{"formula": "lithium manganese cobalt phosphide Li2MnCoP2", "sg": "P-4m2", "case": "biaxial ε∥ = -1%, (001) plane", "xc": "MACE-MPA-0 (machine-learned potential)", "energy difference ΔE with respect to the unstrained lattice [meV per atom]": 1.342, "mean in-plane stress σ∥ (positive = tensile) [GPa]": -1.641}
{"formula": "CsGaS2-mC16", "sg": "C2/c", "case": "[010] axis strained uniaxially by -0.5%", "xc": "GGA-PBE", "energy difference ΔE with respect to the unstrained lattice [meV per atom]": 0.084, "uniaxial stress (tension positive) [GPa]": -0.074}
{"formula": "alpha-PtO2", "sg": "P-3m1", "case": "+3.6% biaxial strain in the (0001) plane, other dimensions held", "xc": "PBE+D3(BJ)", "energy difference ΔE with respect to the unstrained lattice [meV per atom]": 39.65, "mean in-plane stress σ∥ (positive = tensile) [GPa]": 14.36}
{"formula": "ordered CdSe0.75S0.25", "sg": "P-43m", "case": "biaxial ε∥ = -0.5%, (001) plane", "xc": "GGA-PBE", "energy difference ΔE with respect to the unstrained lattice [meV per atom]": 0.241, "mean in-plane stress σ∥ (positive = tensile) [GPa]": -0.214}
{"formula": "wurtzite CdTe", "sg": "P63mc", "case": "+1% uniaxial strain along [1-100]", "xc": "Stillinger-Weber (force field)", "energy difference ΔE with respect to the unstrained lattice [meV per atom]": 0.432, "uniaxial stress (tension positive) [GPa]": 0.397}
{"formula": "Ti2SeS", "sg": "Imm2", "case": "+1.5% biaxial strain in the (100) plane", "xc": "PET-OMAD-S (machine-learned potential)", "energy difference ΔE with respect to the unstrained lattice [meV per atom]": 6.082, "mean in-plane stress σ∥ (positive = tensile) [GPa]": 4.170}
{"formula": "ScGaGeSiO7", "sg": "P1", "case": "biaxial ε∥ = -1%, (001) plane", "xc": "GGA-PBEsol", "energy difference ΔE with respect to the unstrained lattice [meV per atom]": 1.677, "mean in-plane stress σ∥ (positive = tensile) [GPa]": -2.384}
{"formula": "CdCl2", "sg": "R-3m", "case": "+2% uniaxial strain along [11-20]", "xc": "PBE+D3(BJ)", "energy difference ΔE with respect to the unstrained lattice [meV per atom]": 1.101, "uniaxial stress (tension positive) [GPa]": 0.805}